hexagonal Cs5SiAs3 in P-62m, temperature: 300; Boltzmann equation in PET-MAD, on a structure that the potential relaxed and DFT didn't; mean phonon thermal conductivity κph at 300 K from the Peierls-Boltzmann equation with a learned interatomic potential: 0.42 W/(m K); κL along the highest-κL direction (BTE, MLIP, 300 K): 0.61 W/(m K); lowest directional lattice thermal conductivity at 300 K from the Boltzmann transport equation with a machine-learning interatomic potential: 0.33 W/(m K); κL anisotropy (max/min) at 300 K from the phonon BTE with an ML potential: 1.82; isotopically pure mean κL at 300 K (MLIP, BTE): 0.43 W/(m K); average phonon linewidth-to-frequency ratio at 300 K from the Boltzmann transport equation with a machine-learned interatomic potential: 6.35 %
triclinic ordered Cs2Te1.5S1.5 (110) in P1; r2SCAN+rVV10; surface energy: 0.3 J/m²
α-WSnO4 (010); r2SCAN+U (remark: may be polar); surface energy: 2.0 J/m²
TiFeCo2 in Fm-3m; DFT-r2SCAN; V/N: 12 Å³/atom
monoclinic Be2MgGd2Si2O10 in P21/c; DFT-r2SCAN (remark: the magnetic order is undecided); magnetization M: 0.0 μB per atom
HfSnS3 in R-3; DFT-r2SCAN; heat of formation: -1.2 eV atom⁻¹
hexagonal CuMgSi in P63/mmc; G₀W₀@r2SCAN; excited-electron lifetime at 2 eV from one-shot GW: 11.3 fs; hot-electron inelastic mean free path at 2 eV calculated with G0W0: 9.7 nm; hot-electron inelastic mean free path at 5 eV calculated with G0W0: 2.3 nm; G0W0 hole lifetime at 2 eV: 8.0 fs; inelastic scattering length of holes at 2 eV in the G0W0 approximation: 6.1 nm
cubic TiLiO2 in Fd-3m, spin polarization neglected; DFT-r2SCAN; V/N: 9 Å³/atom
tetragonal Au3Sc (112) in I4/mmm; DFT-r2SCAN; surface energy: 1.0 J/m²
Lu3YC3 in R3c, temperature: 600, bands: hse06, carriers: holes, doping: 19; perturbation theory (r2SCAN); clamped-ion permittivity ε∞ used for AMSET transport calculations: 13.9
monoclinic TaInO2F4 in P21/c; DFT-HSE06 (remark: without LO-TO splitting); highest optical phonon frequency at Γ: 991 cm-1
Sc5N4 in R-3m; DFT-r2SCAN; phonon-limited resistivity at 300 K along the most conductive direction (r2SCAN, with any spin-orbit correction): 26.94 uOhm cm
orthorhombic AuRb2Cs7O in Cmcm, wavelength: 633, thickness: 10; r2SCAN, from the optical spectrum; free-carrier plasma energy: 1.66 eV
monoclinic Al2Ga2GeO8 in C2/m; DFT-r2SCAN; ρ: 4.91 g/cm^3; formation energy ΔEcp relative to the most competing phases: 5 meV/atom; crystal binding energy relative to isolated atoms: 5.53 eV atom⁻¹
cubic Cr4CoMgO8 in F-43m, temperature: 300; Boltzmann equation in r2SCAN+U (remark: without scattering by spins); average lattice thermal conductivity at 300 K (r2SCAN+U): 49.3 W/(m K); κ_lat along the lowest-conductivity axis (T = 300 K, BTE, r²SCAN+U): 49.33 W/(m K); κ_lat anisotropy ratio (max/min) at 300 K from BTE calculations using r2SCAN with a Hubbard U correction: 1.00
orthorhombic AlGaTeO6 in Cmmm; DFT-HSE06; magnetization M: 0.0 μB per atom